First-principles data

Q: What does r2SCAN+rVV10 give for LaAgSn2Se4 (P2/m)?
A: The m_e* along b is 0.21 m₀, the m_e* at 16° from the (100) plane normal is 0.39 m₀ and the electron effective mass at 16° from the c axis is 1.4 m₀.